Ge5Si [P21] by r²SCAN => formation enthalpy 0.20 eV atom⁻¹
Ti3TaAl2C2 [P3m1], on the lattice of Ti3TaIn2C2 by r²SCAN => computed E_gap 0.00 eV
IrCaCsH6 [#216] by PET-OMat-S+D3(BJ) (machine-learned potential) (remark: doubtful: the cell is unstable against strain in DFT) => elastic tensor component C11 55.38 GPa, elastic tensor component C12 21.91 GPa, elastic tensor component C44 -24.10 GPa
ordered SrBr0.75Cl1.25 [#6], applied [100]–[010] shear of +5.4% by r²SCAN => E(ε) − E(0) 2.833 meV atom⁻¹, shear stress component 0.520 GPa
GaIn4P4As [#44], in the unit cell of In4GaP4Sb by GFN1-xTB (tight binding) => minimum optical phonon frequency ω_min at the Γ point (imaginary modes negative) 38.66 cm⁻¹
BaCu2P4 [Fddd], on the lattice of BaAu2P4 by HSE => minimum optical phonon frequency ω_min at the Γ point (imaginary modes negative) -27.53 cm⁻¹
Sn4NiCu [#166] by HSE => formation enthalpy -0.06 eV atom⁻¹
NbPd2 [I4/mmm] by HSEsol => computed E_gap 0.00 eV
CaSbO2Cl [#11] by r²SCAN+D3(BJ) (remark: without LO-TO splitting) => top zone-centre optical mode 655 cm⁻¹
W2MoN6 [#21], at a pressure of 1 GPa by GGA-PBEsol => minimum optical phonon frequency ω_min at the Γ point (imaginary modes negative) 13.74 cm⁻¹
LaZn2As2 [#164] by LDA => mean atomic volume 20.8 Å³ per atom
beta-magnesium silver antimonide by CHGNet 0.3.0 (machine-learned potential) => minimum optical phonon frequency ω_min at the Γ point (imaginary modes negative) 42.92 cm⁻¹